DFT results

| crystal | space group | system | method | remark | result |
|---|---|---|---|---|---|
| magnesium zinc selenide MgZn7Se8 | F-43m | C atom occupying a Se lattice site, ordered-alloy host, Wyckoff position 16e, coordinated by 3 Zn and 1 Mg (mean bond length 2.47 Å) | DFT (r2SCAN) | the spin is unsure | unpaired electrons (charge +2) 2; unpaired electrons (charge +1) 1; unpaired electrons (charge -1) 1; unpaired electrons (charge -2) 0.0; local moment on the C atom (charge +2, in its PAW sphere) 0.52 μB; local moment on the C atom (charge +1, in its PAW sphere) 0.34 μB |
| hafnon (HfSiO4) | - | Ba atom occupying a Si lattice site | DFT (r2SCAN) | the spin is unsure | unpaired electrons (charge +3) 1; unpaired electrons (charge +2) 2; unpaired electrons (charge +1) 1; unpaired electrons (charge 0) 0.0; unpaired electrons (charge -1) 1; unpaired electrons (charge -2) 0.0 |